Simulation summary

Ag2CdSiTe4 in No. 42 by GGA-PBEsol -> average volume per atom 31 Å3/atom
AuAg in No. 74 by r2SCAN meta-GGA -> average volume per atom 17 Å3/atom
CrPdAs in No. 62 by GGA-PBEsol -> average volume per atom 15 Å3/atom
MgBeSnPbP4 in No. 82 by GGA-PBEsol -> average volume per atom 23 Å3/atom
TiRuRhZn in F-43m by PET-OMat-S (machine-learned potential) -> average volume per atom 14 Å3/atom
InAl2C in No. 194 by PET-OMAD-S (machine-learned potential) -> average volume per atom 15 Å3/atom
Mg2CdY3Cu3 in No. 38 by GGA-PBEsol -> average volume per atom 20 Å3/atom
Pd2Ge in No. 139 by GGA-PBEsol -> average volume per atom 16 Å3/atom
ordered SnS0.5Se0.5 in No. 26 by r2SCAN+rVV10 -> average volume per atom 26 Å3/atom
BiSbSe2Te in No. 160 by PET-OMat-S+D3(BJ) (machine-learned potential) -> average volume per atom 29 Å3/atom
AgNbS3 in Cmcm by PET-OMAD-S (machine-learned potential) -> average volume per atom 18 Å3/atom
La2YAg6Al6 in No. 69 by r2SCAN meta-GGA -> average volume per atom 21 Å3/atom